Simulation summary

Crystal, Symmetry, Method, Remark, Result, expt.
orthorhombic Rb2AsP2, No. 69, r2SCAN meta-GGA, -, magnetic moment 0.00 μ_B/atom, -
LiGa2Al, P4/mmm, "phonons alone in r2SCAN, at 300 K", -, electron mean free path λ at 300 K (r2SCAN) 13.3 nm, -
cubic CaRhH3, No. 221, DFT (PBEsol), -, average volume per atom 9.4 Å³ per atom, -
monoclinic K2UTiO6, No. 12, r2SCAN meta-GGA, -, low-frequency dielectric constant 31.6, -
tetragonal YbAg4, No. 87, r2SCAN meta-GGA, the magnetic order is undecided, magnetic moment 0.00 μ_B/atom, -
AlB2-type niobium diboride, No. 191, anisotropic Eliashberg theory in r2SCAN, -, anisotropic Eliashberg Tc (r2SCAN) 13.1 K, "superconducting temperature = 0.62 K (AlB2 type, also reported non-superconducting)"
HgF·H2O, Cmmm, HSE06 hybrid DFT, -, theoretical band gap 3.52 eV, -
tetragonal YbZnGaH, No. 129, DFT (PBEsol), -, lowest principal resistivity ρ_min at 300 K (phonon scattering only) 12.56 uOhm cm; resistivity anisotropy ρ_max/ρ_min 3.58; phonon contribution to the electrical resistivity at 77 K (Ziman formula) 2.97 uOhm cm; temperature coefficient of resistivity (TCR) due to electron-phonon scattering at 300 K 0.39 % per K; Drude scattering time τ at 300 K 15.8 fs; ħω_p (PBEsol) 4.33 eV, -